First-principles data

DFT (LDA) predicts that a neutral Ca antisite on the Cd site (Ca_Cd) in Cs2CaCd2Te4 (C2/m) (36-atom cell, from the pure elements) (remark: doubtful: it includes the strain energy of another functional's geometry) has a defect formation energy of -2.16 eV.
DFT (r2SCAN) gives ordered In2Si0.5Ge0.5O (C2) a mass per unit volume of 5.709 g/cm³, an average nearest-neighbor distance of 2.342 Å, a mean bond length at the Ge site for 4-fold coordination of 2.593 Å and a mean bond length at the Si site for 4-fold coordination of 2.569 Å.
DFT (r2SCAN) gives ordered ZnS0.8Se0.2 (I-4) an E_f of -0.95 eV per atom.
DFT (r2SCAN) predicts that SnSiTe3 (C2/m) has a calculated Eg of 0.22 eV.
DFT-PBEsol gives a SrMgZn2F8(0 1 0) slab (Cmmm) (10.6 Å film) a calculated direct gap Eg,dir of 4.258 eV.
hybrid DFT (HSE06) gives BeCd3Te2Se2 (Cmm2) a GH of 20.31 GPa, a VRH-averaged elastic modulus E of 53.60 GPa, a ΔH_mix relative to BeCd3Se4 (P-43m) and BeCd3Te4 (P-43m) of 17.59 meV/atom, a Poisson's ratio (Voigt–Reuss–Hill average) of 0.320, a longitudinal sound velocity vl (polycrystalline) of 3.720 km/s and a vt (polycrystal) of 1.915 km/s.
WC gives a neutral Ca vacancy defect (v_Ca) in CaLa2In (P4/mmm) (32-atom cell) a density of electronic states g(E) within roughly 0.4 eV on either side of the Fermi level of 1.190 states/eV per atom.
DFT (LDA) predicts that a neutral Sb antisite on the Te site (Sb_Te) (site 2 of 3) in SbGaTe3 (P-1) (30-atom cell) has a calculated energy separation between the highest filled and lowest empty states of 0.000 eV.